aluminum-terminated CsCl-type NiAl(100) surface after adsorption of one ruthenium atom per cell, 131 Å² surface cell by r²SCAN + Boltzmann transport (remark: this method missed its lab check on pure metals) => diffusivity of surface scattering, 1 - p (0 if perfectly specular) 0.282, (ρ − ρ_bulk)·d per surface of a thick film 3.20 μΩ cm nm, non-specular (diffuse) scattering cross section per defect 34.0 Å², increase in ρt over the clean surface, normalized to 1 defect per nm² 3.87 μΩ cm nm
fcc Ir(111) with one adsorbed Ir atom per cell, 102 Å² surface cell by PBEsol with spin–orbit coupling + Boltzmann transport (remark: the same calculation in r2SCAN missed its lab check) => diffusivity of surface scattering, 1 - p (0 if perfectly specular) 0.719, (ρ − ρ_bulk)·d per surface of a thick film 4.48 μΩ cm nm, non-specular (diffuse) scattering cross section per defect 22.9 Å², increase in ρt over the clean surface, normalized to 1 defect per nm² 1.43 μΩ cm nm
C/Al(111) (fcc) with one C adatom per cell, 111 Å² surface cell by r²SCAN + Boltzmann transport (remark: this method missed its lab check) => diffusivity of surface scattering, 1 - p (0 if perfectly specular) 0.673, (ρ − ρ_bulk)·d per surface of a thick film 6.37 μΩ cm nm, non-specular (diffuse) scattering cross section per defect 21.7 Å², increase in ρt over the clean surface, normalized to 1 defect per nm² 2.06 μΩ cm nm
CsCl-type OsAl(110) carrying a lone H adsorbate in every surface cell, 102 Å² surface cell by PBEsol with spin–orbit coupling + Boltzmann transport (remark: the same calculation in r2SCAN missed its lab check on pure metals; the bare face reconstructs in this cell) => diffusivity of surface scattering, 1 - p (0 if perfectly specular) 0.555, current-direction-averaged slope of film resistivity versus inverse thickness per surface, thick-film limit 6.45 μΩ cm nm, (ρ_film − ρ_0)·t/2 for a thick film with two identical surfaces, j ∥ [001] 4.21 μΩ cm nm, (ρ_film − ρ_0)·t/2 for a thick film with two identical surfaces, j ∥ [1-10] 8.68 μΩ cm nm, non-specular (diffuse) scattering cross section per defect 8.3 Å², increase in ρt over the clean surface, normalized to 1 defect per nm² 0.96 μΩ cm nm
bcc W(110) with an ordered adlayer of one O atom per primitive surface cell, primitive surface cell by PBEsol + Boltzmann transport (remark: the same calculation in r2SCAN missed its lab check; the layer's order was imposed; the layer has no moiré or disorder to scatter from) => diffusivity of surface scattering, 1 - p (0 if perfectly specular) 0.101, current-direction-averaged slope of film resistivity versus inverse thickness per surface, thick-film limit 1.36 μΩ cm nm, (ρ_film − ρ_0)·t/2 for a thick film with two identical surfaces, j ∥ [001] 1.38 μΩ cm nm, (ρ_film − ρ_0)·t/2 for a thick film with two identical surfaces, j ∥ [1-10] 1.34 μΩ cm nm
Pd/Si-terminated Fe2P-type Pd2Si(0001) roughened by a half-monolayer strip of its own atoms between two straight steps, cut with its top layer 1.75 Å above the next (Pd/Si) layer, termination variant 1, steps about 11.2 Å apart, 145 Å² surface cell by LAK + Boltzmann transport (remark: the same calculation in r2SCAN missed its lab check on pure metals) => diffusivity of surface scattering, 1 - p (0 if perfectly specular) 0.576, current-direction-averaged slope of film resistivity versus inverse thickness per surface, thick-film limit 27.72 μΩ cm nm, Δρ_∥·t per surface in the large-thickness limit (current parallel to the steps, along [11-20]) 18.45 μΩ cm nm, Δρ·d per surface (thick-film limit, current along [1-100], across the steps) 36.81 μΩ cm nm
fcc Ir(111) under a monolayer of hexagonal BN, 102 Å² surface cell by PBEsol with spin–orbit coupling + Boltzmann transport (remark: the same calculation in r2SCAN missed its lab check) => diffusivity of surface scattering, 1 - p (0 if perfectly specular) 0.500, (ρ − ρ_bulk)·d per surface of a thick film 3.12 μΩ cm nm
D019 Al3Y(0001) with one adsorbed H atom per cell, 137 Å² surface cell by PBEsol + Boltzmann transport (remark: the same calculation in r2SCAN missed its lab check on pure metals) => diffusivity of surface scattering, 1 - p (0 if perfectly specular) 0.498, (ρ − ρ_bulk)·d per surface of a thick film 30.37 μΩ cm nm, non-specular (diffuse) scattering cross section per defect 22.7 Å², increase in ρt over the clean surface, normalized to 1 defect per nm² 13.81 μΩ cm nm
body-centered cubic Mo(211) covered by a thin melt-quenched SiO2 overlayer, layer of 39 atoms per nm², mean of 2 samples, 146 Å² surface cell by r²SCAN + Boltzmann transport (remark: this method missed its lab check; a learned potential made the layer) => diffusivity of surface scattering, 1 - p (0 if perfectly specular) 0.726, current-direction-averaged slope of film resistivity versus inverse thickness per surface, thick-film limit 8.33 μΩ cm nm, (ρ_film − ρ_0)·t/2 for a thick film with two identical surfaces, j ∥ [1-1-1] 7.38 μΩ cm nm, (ρ_film − ρ_0)·t/2 for a thick film with two identical surfaces, j ∥ [01-1] 9.28 μΩ cm nm
Si-terminated fluorite NiSi2(111) under a graphene monolayer, cut with its top layer 0.78 Å above the next (Ni) layer, 151 Å² surface cell by r²SCAN + Boltzmann transport (remark: this method missed its lab check on pure metals) => diffusivity of surface scattering, 1 - p (0 if perfectly specular) 0.495, (ρ − ρ_bulk)·d per surface of a thick film 15.02 μΩ cm nm
thin SiO2 layer, melted and quenched, on top of an fcc-Al(100) surface, layer of 40 atoms per nm², mean of 2 samples, 128 Å² surface cell by LAK + Boltzmann transport (remark: the same calculation in r2SCAN missed its lab check; a learned potential made the layer) => diffusivity of surface scattering, 1 - p (0 if perfectly specular) 0.763, (ρ − ρ_bulk)·d per surface of a thick film 8.84 μΩ cm nm
Al-terminated θ-CuAl2(110) with a flat, clean surface, cut with its top layer 1.35 Å above the next (Al) layer, termination variant 1, 163 Å² surface cell by LAK + Boltzmann transport (remark: the same calculation in r2SCAN missed its lab check on pure metals) => diffusivity of surface scattering, 1 - p (0 if perfectly specular) 0.391, current-direction-averaged slope of film resistivity versus inverse thickness per surface, thick-film limit 5.25 μΩ cm nm, (ρ_film − ρ_0)·t/2 for a thick film with two identical surfaces, j ∥ [001] 4.20 μΩ cm nm, (ρ_film − ρ_0)·t/2 for a thick film with two identical surfaces, j ∥ [1-10] 6.31 μΩ cm nm, degree of diffuse electron scattering 1 - p without relaxation (0 when purely specular) 0.430, excess resistivity × film thickness per surface, thick-film limit, assuming completely diffuse surface scattering 13.44 μΩ cm nm
hcp-Ru(11-20) with post-deposition-annealed F, 7.5 atoms/nm² placed at random, mean of 2 samples, 80 Å² surface cell by PBEsol + Boltzmann transport (remark: the same calculation in r2SCAN missed its lab check) => diffusivity of surface scattering, 1 - p (0 if perfectly specular) 0.771, current-direction-averaged slope of film resistivity versus inverse thickness per surface, thick-film limit 5.96 μΩ cm nm, (ρ_film − ρ_0)·t/2 for a thick film with two identical surfaces, j ∥ [0001] 3.26 μΩ cm nm, (ρ_film − ρ_0)·t/2 for a thick film with two identical surfaces, j ∥ [1-100] 8.68 μΩ cm nm
Cu3Au-type Al3Li(111) with one adsorbed chlorine atom per surface cell, 111 Å² surface cell by r²SCAN + Boltzmann transport (remark: this method missed its lab check on pure metals) => diffusivity of surface scattering, 1 - p (0 if perfectly specular) 0.700, (ρ − ρ_bulk)·d per surface of a thick film 10.14 μΩ cm nm, non-specular (diffuse) scattering cross section per defect 1.6 Å², increase in ρt over the clean surface, normalized to 1 defect per nm² 0.24 μΩ cm nm
bcc Mo(110) with a flat, clean surface, 112 Å² surface cell by PBEsol + Boltzmann transport (remark: the same calculation in r2SCAN missed its lab check) => diffusivity of surface scattering, 1 - p (0 if perfectly specular) 0.108, current-direction-averaged slope of film resistivity versus inverse thickness per surface, thick-film limit 1.11 μΩ cm nm, (ρ_film − ρ_0)·t/2 for a thick film with two identical surfaces, j ∥ [001] 1.26 μΩ cm nm, (ρ_film − ρ_0)·t/2 for a thick film with two identical surfaces, j ∥ [1-10] 0.95 μΩ cm nm, degree of diffuse electron scattering 1 - p without relaxation (0 when purely specular) 0.114, excess resistivity × film thickness per surface, thick-film limit, assuming completely diffuse surface scattering 10.25 μΩ cm nm
Pd/Si-terminated Fe2P-type Pd2Si(0001) under a thin melt-quenched TiN layer, layer of 44 atoms per nm², mean of 2 samples, cut with its top layer 1.75 Å above the next (Pd/Si) layer, termination variant 1, 145 Å² surface cell by LAK + Boltzmann transport (remark: the same calculation in r2SCAN missed its lab check on pure metals; a learned potential made the layer; so thin a layer can crystallize, which makes the result depend on the cell) => diffusivity of surface scattering, 1 - p (0 if perfectly specular) 0.811, (ρ − ρ_bulk)·d per surface of a thick film 38.98 μΩ cm nm
CsCl-type RuAl(110) with an ordered adlayer of one O atom per primitive surface cell, primitive surface cell by r²SCAN + Boltzmann transport (remark: this method missed its lab check on pure metals; the layer's order was imposed; the layer has no moiré or disorder to scatter from) => diffusivity of surface scattering, 1 - p (0 if perfectly specular) 0.463, current-direction-averaged slope of film resistivity versus inverse thickness per surface, thick-film limit 5.05 μΩ cm nm, (ρ_film − ρ_0)·t/2 for a thick film with two identical surfaces, j ∥ [001] 0.49 μΩ cm nm, (ρ_film − ρ_0)·t/2 for a thick film with two identical surfaces, j ∥ [1-10] 9.61 μΩ cm nm
C54 TiSi2(001) with one adsorbed C atom per cell, 157 Å² surface cell, with a the shortest axis and c the longest by r²SCAN + Boltzmann transport (remark: this method missed its lab check on pure metals; the bare face reconstructs in this cell) => diffusivity of surface scattering, 1 - p (0 if perfectly specular) 0.485, current-direction-averaged slope of film resistivity versus inverse thickness per surface, thick-film limit 7.97 μΩ cm nm, (ρ_film − ρ_0)·t/2 for a thick film with two identical surfaces, j ∥ [100] 7.97 μΩ cm nm, (ρ_film − ρ_0)·t/2 for a thick film with two identical surfaces, j ∥ [010] 7.96 μΩ cm nm, non-specular (diffuse) scattering cross section per defect 34.9 Å², increase in ρt over the clean surface, normalized to 1 defect per nm² 5.74 μΩ cm nm
CsCl-type IrAl(110) carrying a lone Cl adsorbate in every surface cell, 101 Å² surface cell by r²SCAN + Boltzmann transport (remark: this method missed its lab check on pure metals; a wider cell would probably scatter more) => diffusivity of surface scattering, 1 - p (0 if perfectly specular) 0.320, current-direction-averaged slope of film resistivity versus inverse thickness per surface, thick-film limit 13.91 μΩ cm nm, (ρ_film − ρ_0)·t/2 for a thick film with two identical surfaces, j ∥ [001] 5.65 μΩ cm nm, (ρ_film − ρ_0)·t/2 for a thick film with two identical surfaces, j ∥ [1-10] 21.92 μΩ cm nm, non-specular (diffuse) scattering cross section per defect 7.3 Å², increase in ρt over the clean surface, normalized to 1 defect per nm² 3.17 μΩ cm nm
Ni-terminated δ-Ni2Si(100) with a flat, clean surface, cut with its top layer 0.63 Å above the next (Ni) layer, termination variant 1, primitive surface cell by r²SCAN + Boltzmann transport (remark: this method missed its lab check on pure metals) => diffusivity of surface scattering, 1 - p (0 if perfectly specular) 0.565, current-direction-averaged slope of film resistivity versus inverse thickness per surface, thick-film limit 12.41 μΩ cm nm, (ρ_film − ρ_0)·t/2 for a thick film with two identical surfaces, j ∥ [010] 11.30 μΩ cm nm, (ρ_film − ρ_0)·t/2 for a thick film with two identical surfaces, j ∥ [001] 13.56 μΩ cm nm, degree of diffuse electron scattering 1 - p without relaxation (0 when purely specular) 0.541, excess resistivity × film thickness per surface, thick-film limit, assuming completely diffuse surface scattering 21.97 μΩ cm nm
thin Al2O3 layer, melted and quenched, on top of an fcc-Al(100) surface, layer of 51 atoms per nm², mean of 2 samples, 128 Å² surface cell by r²SCAN + Boltzmann transport (remark: this method missed its lab check; a learned potential made the layer) => diffusivity of surface scattering, 1 - p (0 if perfectly specular) 0.746, (ρ − ρ_bulk)·d per surface of a thick film 8.44 μΩ cm nm
Ta/Cu(110) (fcc) with one Ta adatom per cell, 108 Å² surface cell by PBEsol + Boltzmann transport (remark: the same calculation in r2SCAN missed its lab check) => diffusivity of surface scattering, 1 - p (0 if perfectly specular) 0.629, current-direction-averaged slope of film resistivity versus inverse thickness per surface, thick-film limit 8.25 μΩ cm nm, (ρ_film − ρ_0)·t/2 for a thick film with two identical surfaces, j ∥ [1-10] 8.08 μΩ cm nm, (ρ_film − ρ_0)·t/2 for a thick film with two identical surfaces, j ∥ [001] 8.41 μΩ cm nm, non-specular (diffuse) scattering cross section per defect 56.2 Å², increase in ρt over the clean surface, normalized to 1 defect per nm² 7.36 μΩ cm nm
CsCl-type RhAl(110) with a thin melt-quenched TiN cap, layer of 44 atoms per nm², mean of 2 samples, 100 Å² surface cell by PBEsol + Boltzmann transport (remark: the same calculation in r2SCAN missed its lab check on pure metals; a learned potential made the layer; so thin a layer can crystallize, which makes the result depend on the cell; a wider cell would probably scatter more) => diffusivity of surface scattering, 1 - p (0 if perfectly specular) 0.516, current-direction-averaged slope of film resistivity versus inverse thickness per surface, thick-film limit 14.30 μΩ cm nm, (ρ_film − ρ_0)·t/2 for a thick film with two identical surfaces, j ∥ [001] 16.63 μΩ cm nm, (ρ_film − ρ_0)·t/2 for a thick film with two identical surfaces, j ∥ [1-10] 11.92 μΩ cm nm
annealed layer of randomly deposited F (8.0 atoms/nm²) on Si-terminated fluorite NiSi2(111), mean of 2 samples, cut with its top layer 0.78 Å above the next (Ni) layer, 151 Å² surface cell by PBEsol + Boltzmann transport (remark: the same calculation in r2SCAN missed its lab check on pure metals) => diffusivity of surface scattering, 1 - p (0 if perfectly specular) 0.679, (ρ − ρ_bulk)·d per surface of a thick film 19.22 μΩ cm nm